With HSE06 on r2SCAN+rVV10 geometries, we obtain for La-doped polar orthorhombic HfO2 (Pca2₁) with La on 6.25% of cation sites and charge-compensating vacancies on 1.56% of O sites (polar-phase (111) in-plane lattice, ε∥ = -3%, this phase in its lowest-energy epitaxial orientation, single quasirandom Hf30La2O63 supercell) (remark: not checked against measurements) a total energy difference with respect to the Pca2_1 ferroelectric film of -1.8 meV per formula unit.
With r2SCAN+rVV10, we obtain for layered hexagonal phase of AlN containing zinc at 8.33% and titanium at 8.33% of the cation sites, constrained to stay flat (in-plane cell vectors of the wurtzite phase's (0001) plane scaled by -2% biaxial strain, one special quasi-random Al40Zn4Ti4N48 cell) (remark: not checked against measurements) an a lattice parameter of 3.075 Å and a cell parameter c of 4.584 Å.
With HSE06 hybrid DFT, we obtain for near-interface N_O in an a-Al2O3/a-InGaZnO4 stack (0.6 Å deep in the a-InGaZnO4 layer measured from interface 2, bonded to 1 Al, 1 Ga and 1 In) (remark: one site in one model; its depth differs with its charge; this method missed its lab check) an isotropic 14N hyperfine splitting constant of the atom bearing the most spin density, in the +4 charge state of 38.3 MHz.
With r2SCAN meta-GGA, we obtain for a N-for-O substitution (N_O) in alpha-Al2O3 (R-3c) (M_tot = 1 μ_B at q = +4, M_tot = 0 μ_B at q = +3) (remark: it has rearranged away from the named sites; the same atoms are lower as another defect; an unsure charge correction; one charge would lose its carrier to a band; this method missed its lab check) a (4+/3+) defect level above the top of the valence band of -0.60 eV and a (4+/3+) defect level below the bottom of the conduction band of 7.75 eV.
Calculations on the reaction MoO2Cl2 → MoO2Cl* + Cl* (dissociative adsorption) on bare Ag(111) (1.15 nm² cell) with RPBE//r2SCAN+rVV10 (remark: r2SCAN+rVV10 missed its lab check on barriers; the saddle may be that of another motion) yield a reaction barrier, largest energy increase from a minimum to a saddle of 0.19 eV and a reverse activation energy, taken as the largest rise from a minimum to a saddle point of 0.09 eV.
With LAK on r2SCAN geometries, we obtain for an O atom (bonded to 2 Ga and 2 Zn; 3.89 Å from the defect) at interstitial H (charge +1; as a hydroxyl; nearest metals Zn at 2.3 Å, Zn at 2.4 Å, Zn at 2.4 Å, Ga at 2.6 Å and Zn at 3.1 Å) in amorphous Ga-Zn-O with Ga:Zn = 1:5 (remark: such values missed their lab check; a learned potential made the glass; includes a lasting rearrangement of the glass) a ¹⁷O quadrupole coupling C_Q (eQV_zz/h) of 3.03 MHz.
Calculations on Al transport along the coincidence interface of Cu(111) with Ru(0001) (CSL-type match of 13:12 surface cells, in-plane rotation 16.1°, Ru strain -2.7% and -2.7%) with r2SCAN meta-GGA (remark: this method missed its lab check; an idealized interface) yield an energy change on segregation from the lowest-energy site in bulk Cu (negative if energetically favourable) of -0.37 eV.
With r2SCAN meta-GGA, we obtain for a Ga atom (bonded to 5 O; to 4 O without the defect; 2.63 Å from the defect) at an O vacancy (charge +2; the missing O was bonded to 3 Ga; nearest metals Ga at 1.9 Å, Ga at 2.2 Å, Ga at 2.6 Å, In at 2.8 Å and Ga at 3.1 Å) in amorphous In-Ga oxide (In:Ga = 1:2) (remark: not checked against measurements; a learned potential made the glass; includes a lasting rearrangement of the glass; without the cell's charged background, about 0.2 eV higher per unit of positive charge; with the core hole its sign may differ) an initial-state Ga 1s core-level binding energy shift relative to the Ga average in the defect-free film of 0.31 eV and a ΔEB(Ga 1s, initial state) with respect to the same site in the defect-free cell of 0.26 eV.
Calculations on the Co(20-21) surface (P6_3/mmc) (miscut from (10-11), no reconstruction, short first interlayer spacing on the terrace, lowest-energy step-edge termination (PBEsol), minimum coordination number 8 at Co) with RPBE on rescaled PBEsol geometries (remark: not checked against measurements) yield a WF of 4.54 eV. Measurements on Co (phase not stated) find a work function of 5 eV (typical literature value).
With LAK on r2SCAN geometries, we obtain for an O atom (bonded to 1 In, 1 Ga and 1 Zn; 3.51 Å from the defect) at interstitial H (charge -1; as a hydroxyl; nearest metals Zn at 2.3 Å, Ga at 2.5 Å, In at 2.7 Å, In at 3.0 Å and Ga at 3.1 Å) in amorphous 2:3:1 indium-gallium-zinc oxide (remark: such values missed their lab check; a learned potential made the glass; it may ionize in a larger cell; metals trap two of the electrons, and in HSE06 such forms are almost never as stable as charge +1; includes a lasting rearrangement of the glass) a ¹⁷O quadrupole coupling C_Q (eQV_zz/h) of 3.55 MHz.
Calculations on ZrO2 (polar orthorhombic, No. 29) doped with Sr and W on 6.25% and 6.25% of the cation sites respectively (unstressed, one Zr28Sr2W2O64 SQS, uniform polarization inversion, SA-type oxygen displacement across the cation planes, Pbcm structure on the path) with r2SCAN meta-GGA (remark: not checked against measurements) yield an activation barrier for ferroelectric switching of 123.7 meV per formula unit, a ΔE between final and initial polarization states, E_final − E_initial, with dopants kept on their original sites of 0.9 meV per formula unit and a half of the polarisation reversal 2P_s along the c-axis of 70.6 μC cm⁻².
With ωB97M-V/SMD//B3LYP-D4, we obtain for the aqueous cleavage of the Si-N bond of SiF3-N(SiH3)2 (a cluster model of silicon nitride) by HF (2 further explicit waters, etchant at 1 mol/L, associative path) (remark: this method missed its lab check; the change with temperature is unreliable; ωB97M-V's Si-N barriers are far below those from measured etch rates) an activation free energy at 80 °C (largest rise from the reactants or any earlier minimum) of 42.4 kJ/mol and a log10 k (Eyring, per bond, k in s⁻¹, 80 °C, 1 M etchant) of 6.6.
With RPBE + harmonic transition-state theory on rescaled r2SCAN geometries and vibrations, we obtain for an extra F atom in amorphous W2N (mean over cells, no tunneling) (remark: not checked against measurements; a cell of the glass isn't fully settled; the settled glass's own saddles weren't calculated, which makes the barrier unsure; a most stable site has a host atom moved to another place, and a lower one may have been missed; leaves out a cell with no converged saddle; for H in metallic glasses such barriers are mostly above the measured ones; a learned potential made the glass; may be off by several orders of magnitude) a log₁₀[D(25 °C)/(m²/s)] of -54.9, a log₁₀[D(100 °C)/(m²/s)] of -45.2 and a log₁₀[D(400 °C)/(m²/s)] of -28.2.
With r2SCAN with half a core hole, we obtain for an O atom (neighbours Ga at 1.86 Å (which has 4 O), Ga at 1.87 Å (4 O), Zn at 2.32 Å (5 O), In at 2.42 Å (4 O); 3.23 Å from the defect) at an O vacancy (charge 0; the missing O was bonded to 1 In and 1 Ga; nearest metals Ga at 1.6 Å, In at 1.7 Å, Ga at 2.8 Å, Zn at 3.0 Å and Ga at 3.7 Å) in amorphous In-Ga-Zn oxide (In:Ga:Zn = 1:4:1) (1 eV broadening, energy scale calibrated to ZnO's measured peak) (remark: not checked against measurements; a learned potential made the glass) an O K-edge absorption cross section at the 1st of 3 peaks of 1.26 Mb, a maximum cross-section σ_max of O K-edge absorption peak 2 of 3 of 1.20 Mb and a peak absorption cross section σ_peak at the oxygen K edge (3rd peak out of 3) of 0.68 Mb.
With rev-vdW-DF2, we obtain for adsorbed atomic Cl on Al/Ni-terminated, (110)-oriented NiAl predosed with Ni to a coverage of 22.4 × 10¹⁴ adatoms/cm² (lateral cell area: 0.94 nm²) (remark: the surface itself rearranges; the layer rearranges into a lower form than its reference) a closest Cl(ads)–Ni(surf) contact of 2.19 Å.
With r2SCAN on HSE06 geometries, we obtain for a Re-for-Si substitution (Re_Si) in 4H-CSi (4H polytype, charge +2, spin 1/2, on the quasi-cubic site of Si, about C1 symmetry, nucleus: C with 3 Si at 1.92 to 1.96 Å and 1 Re at 1.95 Å, 1.95 Å from the atom with the most spin) (remark: in a test radical the isotropic part was over 25% off the all-electron value) an isotropic HFCC for ¹³C of -11.7 MHz and a ¹³C anisotropic hyperfine parameter b (A∥ = a + 2b) of 3.51 MHz.